PBEsol predicts that InSe3Y [Pnma, No. 62] has a V/N of 24.4 Å³/atom.